Computed values

crystal; method; crystallographic density Dx [g/cm^3]; signed distance to the hull of all other phases (positive above) [meV per atom]; expt.
bixbyite-type Al2O3; DFT-PBEsol; 3.83; 35; Al2O3 (corundum, R-3c): density = 4 g/cm³ (298 K)